Computed values

Crystal; Symmetry; System; Method; Remark; Result
a-InGaO (In:Ga = 1:5); -; "O atom (bonded to 1 In and 2 Ga; 3.37 Å from the defect) at an O vacancy (charge +2; the missing O was bonded to 3 Ga; nearest metals Ga at 2.2 Å, Ga at 2.3 Å, Ga at 2.3 Å, Ga at 3.4 Å and In at 3.4 Å)"; LAK on r2SCAN geometries; "such values missed their lab check; a learned potential made the glass; the sign means little, as η is near 1"; quadrupole coupling C_Q of ¹⁷O -5.22 MHz
W-atom interstitial in amorphous SiCN:H film material with hydrogen concentration of 39 at.%; -; charge state +2, averaged over the lowest-energy site in each cell; r²SCAN; "this method missed its lab check; the glass is a bond-switching model"; distance from W to its nearest atom 1.69 Å
a-InGaO (In:Ga = 2:1); -; "O atom (bonded to 2 In and 2 Ga; 3.93 Å from the defect) at interstitial H (charge -1; as a hydroxyl; nearest metals In at 2.5 Å, Ga at 2.7 Å, In at 2.8 Å, In at 2.8 Å and Ga at 2.9 Å)"; r²SCAN; "such values missed their lab check; a learned potential made the glass; it may ionize in a larger cell; metals trap two of the electrons, and in HSE06 such forms are almost never as stable as charge +1; includes a lasting rearrangement of the glass"; "quadrupole coupling C_Q of ¹⁷O -2.21 MHz; field-gradient asymmetry η 0.41"
gas-phase oxygen atom transfer reaction Mo(CH2CHCHCH2)2 + N2O → MoO(CH2CHCHCH2)2 + N2; -; -; PBE0-D3(BJ)//ωB97X-D3(BJ); the same calculation in ωB97M-V missed its lab check on transition metals' reaction enthalpies; reaction enthalpy at 298 K -371.4 kJ/mol
O vacancy near the interface of m-ZrO2(001) on a-SiO2; -; 1.8 Å into monoclinic ZrO2 from interface 2, site bonded to 3 Zr; HSE06; "one site in one model; one charge is only metastable; this method missed its lab check"; "vertical level above valence band of monoclinic ZrO2 (charge -1 to 0) 4.44 eV; relaxation energy after the vertical transition (charge -1 to 0) 0.78 eV; mass-weighted displacement ΔQ between the charge states (0/-1) 2.2 amu^½ Å"
Ge-H oxidation of Ge(GeH3)3-H (Ge cluster model) by H2SO5(aq); -; 1 mol dm⁻³ preassociated etchant, 3 further water molecules treated explicitly, oxidation in one elementary step; ωB97M-V/C-PCM//B3LYP-D4; this method missed its lab check; "Gibbs energy of the reactant complex relative to the separated reactants (25 °C) 38.7 kJ/mol; Gibbs energy of the product complex relative to the separated reactants (25 °C) -355.6 kJ/mol"
InAl3As4; P-43m; Ru on Al's site, an ordered alloy, with the pure elements as reservoirs; rev-vdW-DF2 with HSE06 band edges; not checked against measurements; "formation energy with Fermi level in mid gap 2.94 eV; most stable charge with Fermi level in mid gap 0.00 e"
PtSSe/PtS2 heterobilayer (PtSSe on top, ordered Se-Pt-S from the bottom) under interlayer sliding from AbC AbC to AbC BcA stacking; -; stacking notation starts at the bottom, capitals mark anions, common in-plane lattice imposed on the layers; optB86b-vdW; not checked against measurements; "lattice constant 3.582 Å; change in the electrostatic potential step (vacuum above minus below) -72.6 mV; switchable 2D polarization (half the magnitude of the change in the vertical dipole per area) 0.321 pC/m"
single layer of NbOI2-type TaOI2; -; high-symmetry nonpolar form, relaxed lattice; PBEsol; "not checked against measurements; it has no polar well"; energy relative to the polar form 0.0 meV per 8-atom cell
clean Ge(100)-p(2×2) buckled-dimer surface after addition of 0.8 O atoms per nm²; -; recoil ejection of GeO from the surface, GeO incl. shared ligands, outward surface-normal recoil of 5.461 eV (one trajectory), 2 Ge-Ge and 1 O-Ge surface bonds, Ge 0.07 Å below the top atom, 1.28 nm² cell, 0 K; r2SCAN molecular dynamics; -; rise of the GeO (at 201.34 fs) 3.51 Å
ferroelectric LiNbO3; R3c; Bi on Nb's site; HSE06; "the carriers may be the host's own; a charge may not be stable"; highest stable charge 4 e
a-HfSiO4; -; reaction Hf-O + H2S → Hf-SH + H-O of one molecule with one Hf-O bond, one typical reaction site, bond length 2.07 Å, first shell of the attacked Hf: 6 O, of the leaving O: 1 Si and 2 Hf at 100° and 141° to the bond; transition-state theory on r2SCAN+rVV10; "not checked against measurements; a learned potential made the glass; the attacked bond doesn't fully break; no tunnelling or back reaction"; "log10 of the prefactor in s⁻¹ (including the zero-point term, 25 °C) 14.4; log10 of the prefactor in s⁻¹ (including the zero-point term, 400 °C) 13.5; log10 of the prefactor in s⁻¹ (including the zero-point term, 900 °C) 13.3"